First-principles data

[r²SCAN, static, by perturbation theory] triclinic CsLiBe2I3BrCl2 (space group P1): static d for like polarisations in the best direction = 3.78 pm/V, powder's static d = 1.82 pm/V